DFT results

At the r2SCAN+rVV10 level, BiLa₄Sb₂Se (space group #10) shows a mean Bader basin volume (La) of 24.5 Å³, a mean Bader basin volume (Bi) of 45.1 Å³, a mean Bader basin volume (Sb) of 44.1 Å³ and a mean Bader basin volume (Se) of 37.1 Å³.
At the r2SCAN+U level, TaCrMg₂O₆ (space group #11) shows a gap slope with pressure of -7.2 meV/GPa, a theoretical gap slope with log volume of 1.38 eV, a theoretical least direct gap slope with log volume of 1.37 eV, a log moment slope with log volume of 0.16 and a hydrostatic bulk modulus of 191 GPa.